[BEEF-vdW] Al₇Nb₆ [#166], Co_Al defect (6-fold site), 1/28 substitution (remark: doubtful: it includes the strain energy of another functional's geometry): energy of substitution = -0.9 eV
[BEEF-vdW] Pd₆TiSc [#123], Co_Pd defect (next to 8 Pd and 4 Ti), 1/24 substitution (remark: doubtful: it includes the strain energy of another functional's geometry): energy of substitution = 0.8 eV